Compound  Theory  Remark  n-type Schottky barrier [eV]  p-type Schottky barrier [eV]
trigonal MgI₂(0001) covered by orthorhombic Ru₄Si₃(001)  r2SCAN+rVV10 with HSE06 band edges  this method failed a lab check: a barrier's change between two metals on one substrate  1.21  2.93